DFT results

| Compound | Symmetry | System | Method | Remark | Result |
|---|---|---|---|---|---|
| IrCr8 | I4/mmm | -1.5% uniaxial strain along [001] | PET-OMat-S (machine-learned potential) | - | V/N 11.9 Å3/atom |
| AgI3 | R-3m | at 3 GPa | MS0 | - | V/N 35.1 Å3/atom |
| CH4N2Te | P2_12_12 | at 0.5 GPa | r2SCAN+D3(BJ) | doubtful | cell parameter a 4.351 Å |
| TaK2Br6 | Fm-3m | - | DFT (PBEsol) | - | ΔH_f -1.41 eV per atom |
| PtNi3 | I4/mmm | no spin | SCAN+rVV10 | - | average DOS within approximately ±0.4 eV of the Fermi level 1.886 states/eV per atom |
| PdO2F | C2221 | -3% biaxial strain in the (010) plane | hybrid DFT (HSE06) | - | average DOS within approximately ±0.2 eV of the Fermi level 0.316 states/eV per atom |
| Sn3Pb3S4Se2 | P3m1 | -2% uniaxial strain along [11-20] | DFT (PBEsol) | - | computed E_g 0.00 eV |
| BeLiNaGeSe4 | I-4 | -0.5% uniaxial strain along [001] | DFT (PBEsol) | - | computed E_g 1.98 eV |
| Sn2CdCa4 | R-3m | at 6 GPa | DFT (r2SCAN) | - | average DOS within approximately ±0.2 eV of the Fermi level 0.229 states/eV per atom |
| CoPtSi | P4/nmm | - | PET-OMat-S (machine-learned potential) | - | ΔH_f -0.55 eV per atom |
| BaGa2Se4 | Cccm | - | SCAN | - | m_h* (harmonic average over directions) 0.706 m_0 |
| Pd3Rh | Pmmm | - | HSE12s | - | computed E_g 0.00 eV |
| Zr7Sc | Immm | - | DFT (PBEsol) | - | ΔH_f -0.01 eV per atom |
| Pr2O2S | P-3m1 | - | r2SCAN+SOC | - | average DOS within approximately ±0.2 eV of the Fermi level 1.040 states/eV per atom; highest spin moment of any atom 1.834 μ_B; largest single-atom μ_orb (magnitude) 0.310 μ_B |
| PbInTi4N2 | P-6m2 | -3.6% biaxial strain in the (0001) plane | r2SCAN-L | - | computed E_g 0.00 eV |
| AlIn6N5Sb2 | R3m | - | DFT (r2SCAN) | - | average DOS within approximately ±0.4 eV of the Fermi level 0.167 states/eV per atom |
| MgCd3SSe3 | P3m1 | -1.5% biaxial strain in the (0001) plane | hybrid DFT (HSE06) | - | computed smallest direct gap 1.966 eV; strain energy per atom 3.518 meV/atom; average in-plane normal stress (+ tensile, − compressive) -1.372 GPa |
| Pd3Mo | R-3m | - | DFT (PBEsol) | - | average DOS within approximately ±0.2 eV of the Fermi level 1.055 states/eV per atom; mean magnitude of the group velocity on the Fermi surface 3.744 10⁵ m/s; arithmetic mean of the Voigt and Reuss shear moduli 66.17 GPa; E_Hill 180.7 GPa; elastic stiffness coefficient c11 326.2 GPa; elastic stiffness coefficient c12 219.0 GPa |
| BiSnCoSb | Pm | - | mBEEF | - | average DOS within approximately ±0.2 eV of the Fermi level 0.471 states/eV per atom; near-E_F spin polarization -20.33 %; highest spin moment of any atom 1.631 μ_B |
| Ir6VSc | P4/mmm | - | TPSS | - | average DOS within approximately ±0.2 eV of the Fermi level 0.760 states/eV per atom |
| Zn4N | Pm-3m | - | vdW-DF2 | - | average DOS within approximately ±0.2 eV of the Fermi level 0.507 states/eV per atom; elastic stiffness coefficient c11 29.54 GPa; elastic stiffness coefficient c12 52.08 GPa; elastic stiffness coefficient c44 10.08 GPa |
| RhCu2Cl6 | R-3 | - | rVV10 | - | ΔH_f -0.72 eV per atom |
| Pt2TaS3Se3 | P3m1 | - | r2SCAN+rVV10 | doubtful: it includes the strain energy of another functional's geometry | ΔH_f -0.65 eV per atom |
| ordered HfSe0.5S0.5 | P-3m1 | on the lattice of Ti2SeS | r2SCAN+rVV10 | - | average DOS within approximately ±0.4 eV of the Fermi level 0.369 states/eV per atom |